r²SCAN+rVV10 gives tetragonal Cu4 Se3 Tl1 [P4/mmm] an atomic volume of 18.9 Å3/atom. r²SCAN gives rhombohedral Cr5 Fe3 O12 [R3] a largest atom-resolved magnetic moment of 3.76 Bohr magnetons, a saturation magnetization of 0.24 T and an E(lowest non-FM order) − E(FM) of -177 meV per magnetic atom. r²SCAN predicts that triclinic Mo3 Nb1 O8 [P1] (remark: the magnetic order is undecided) has a net magnetization of 0.06 μB/atom. r²SCAN+rVV10 predicts that orthorhombic Br1 Ir1 Se1 [Pmn21] has a net magnetization of 0.00 μB/atom.